DFT results

r²SCAN+rVV10 with independent particles and HSE06's gap, where absorption reaches 1 per μm predicts that hexagonal C3N4 (P-6m2) (remark: 1.48 eV above the gap) has an optical absorption edge taken at α = 1 μm⁻¹ of 3.98 eV.